a bilayer of HfSSe (Se-Hf-S from the bottom) on HfSe2 midway between AbC AcB and AbC BaC stacking (sites lettered from the bottom, anions in capitals, strained to a common lattice) was studied in HSE06-D3(BJ) on r2SCAN+rVV10 geometries (remark: not checked against measurements), where its change in electrostatic potential from the bottom vacuum to the top vacuum equals 62.6 mV.